Calculated properties

[r2SCAN] orthorhombic Zr3SnO [Cmcm]: electronic density of states at the Fermi level N(E_F) = 0.56 per eV per atom
[r2SCAN+SOC] orthorhombic Ba2Si5N8 [Pmn21]: hole-band spin splitting = 1 meV, spin splitting of the conduction band = 1 meV